First-principles data

According to PBEsol, a two-dimensional structure of Se3Te3TiW2 (remark: doubtful) has an E_vac − E_F of 4.88 eV. At the r2SCAN+D3(BJ) level, NbMoSe3Te [P3m1] shows a unit-cell parameter a of 3.430 Å and a lattice constant c of 13.22 Å. According to rev-vdW-DF2, CuO2Pb [P4mm] has a unit-cell parameter a of 3.906 Å, a lattice constant c of 3.902 Å, a ρ of 8.443 g/cm3, an average nearest-neighbor distance of 2.077 Å and a mean layer spacing of 3.902 Å. According to BLYP, AlCoNi4Si4 [Cmmm] (remark: doubtful: it includes the strain energy of another functional's geometry) has a formation enthalpy of -0.11 eV per atom. According to Stillinger-Weber (force field), Zn5SeTe4 [R3m] has an elastic stiffness c44 of 22.63 GPa, a ν (Hill average) of 0.324, a polycrystalline longitudinal elastic wave velocity v_l of 4.086 km s⁻¹, a speed of sound (shear waves, polycrystal) of 2.084 km s⁻¹ and an elastic Debye temperature θ_D of 231.2 K. According to r2SCAN, TiVSi2 [Pmmm] has a unit-cell parameter a of 3.443 Å, a b lattice parameter of 3.758 Å and a lattice constant c of 4.192 Å. According to PBE, NaBi [P4/mmm] has a density of electronic states g(E) within roughly 0.2 eV on either side of the Fermi level of 0.358 states/eV per atom and a mean carrier speed at the Fermi energy of 10.60 10⁵ m/s. At the PBEsol+D3 level, the zincblende gallium mononitride (110) surface [F-43m] (9.5 Å film) shows a conduction band minimum below the vacuum level of 4.19 eV. As measured, GaN (P63mc) has an electron affinity of 4.1 eV (n-type). According to PBE+D3(BJ), a neutral S-on-Se antisite defect (S_Se) (site 2 of 2) in In3SSeTe [Cm] (36-atom cell) has an average outward breathing displacement of the defect's nearest neighbours of -0.034 Å and a maximum host-atom displacement of 0.043 Å. According to AM05, a neutral Ti vacancy (site 2 of 2) in Ti2TaNbC4 [P2/m] (32-atom cell, from the pure elements) (remark: doubtful: it includes the strain energy of another functional's geometry) has a formation energy E_f of 7.10 eV. According to PBEsol, the Cu3InO2 (0001) surface [R-3m] (9.8 Å film) has a density of electronic states g(E) within roughly 0.2 eV on either side of the Fermi level of 0.055 states/eV per atom. At the PBE level, AgCo4Pd3 [R-3m] (remark: doubtful: it includes the strain energy of another functional's geometry) shows a mixing enthalpy with respect to R-3m CoAg and R-3m CoPd of 15.26 meV/atom. At the r2SCAN level, Bi on the Te site (Bi_Te) (next to 2 Pt and 1 Zr) in a sheet of PtSe2Te2Zr (25% Bi) shows a density of electronic states g(E) within roughly 0.4 eV on either side of the Fermi level of 0.261 states/eV per atom. At the PBE level, the AsIn2Sb (11-20) surface [P3m1] (9.0 Å film) shows an average nearest-neighbor distance of 2.706 Å, a height difference between the highest and lowest nuclei in the film of 7.687 Å and a shortest interatomic distance of 2.637 Å. According to r2SCAN+D4, K2NaAu3Sb2 [R-3m] (remark: doubtful: it includes the strain energy of another functional's geometry) has a formation enthalpy of -0.42 eV per atom. At the r2SCAN level, the theta-aluminum(III) oxide (100) surface [C2/m] (11.6 Å film) shows a conduction band minimum below the vacuum level of 1.94 eV. In experiments on Al2O3 (phase not stated), the electron affinity is 1.35 eV. According to LDA, B20 manganese silicide has a density of electronic states g(E) within roughly 0.2 eV on either side of the Fermi level of 0.691 states/eV per atom, a spin polarisation in the vicinity of the Fermi level of -38.79 % and a maximum atom-resolved spin moment of 1.115 μB. Measurements on it find an ordered moment of 0.4 μB (cubic B20, for Mn, helimagnetic ordered state). At the optB88-vdW level, a two-dimensional structure of Hf4S3Se5 [Cm] (2 layers) (remark: doubtful) shows a CBM effective mass of 0.37 m₀. According to PBE, a (001) film of NiSi (about 11 Å thick, with Co for the outermost Ni) has a density of electronic states g(E) within roughly 0.2 eV on either side of the Fermi level of 0.376 states/eV per atom. According to PBE, TaNbN2 [P-6m2] has a formation enthalpy of -1.11 eV per atom. At the PBEsol level, CdO6Sr5 [Pmmm] shows a unit-cell parameter a of 3.582 Å, a b lattice parameter of 5.084 Å and a lattice constant c of 10.68 Å. According to PBE+D3(BJ), a neutral Si vacancy in SiSe2 [Ibam] (36-atom cell) has an average outward breathing displacement of the defect's nearest neighbours of -0.395 Å and a maximum host-atom displacement of 0.746 Å. According to LDA, a neutral C interstitial in Si3C [P3m1] (36-atom cell) has a density of electronic states g(E) within roughly 0.4 eV on either side of the Fermi level of 0.215 states/eV per atom. According to HSE06, the (010) surface of Os2P2NCl [Pc] (16.8 Å film) has a conduction band minimum below the vacuum level of 5.23 eV. According to PBE, the (100) surface of InB2Sb3 [Imm2] (7.9 Å film) has an ionisation energy of 4.57 eV. According to SevenNet-0 (machine-learned potential), AgAu3Pd2 [C2/m] has a formation enthalpy of -0.07 eV per atom. According to PBE, the CoFe (010) surface [P2_1/m] (10.0 Å film) has an average nearest-neighbor distance of 2.403 Å, a height difference between the highest and lowest nuclei in the film of 8.013 Å and a shortest interatomic distance of 2.373 Å. According to HSEsol, Sb2Se2Te [R-3m] has a theoretical band gap of 0.35 eV. At the PW91 level, the O4SiSn (010) surface [Cmmm] (6.4 Å film) shows a conduction band minimum below the vacuum level of 5.81 eV. At the PBEsol level, AlB2-type hafnium diboride [P6/mmm] shows a density of electronic states g(E) within roughly 0.4 eV on either side of the Fermi level of 0.083 states/eV per atom. According to HSE06@PBE, a neutral O vacancy (V_O) (site 2 of 4) in LaNb2O8Y [C2] (24-atom cell) has a theoretical largest spacing between adjacent energy levels near the Fermi level of 3.496 eV and a theoretical energy of the lowest unoccupied state relative to the highest occupied state of 1.870 eV. According to r2SCAN, Cl2FeP2Ti2 [Cm] (remark: doubtful: it includes the strain energy of another functional's geometry) has a formation enthalpy of -0.86 eV per atom.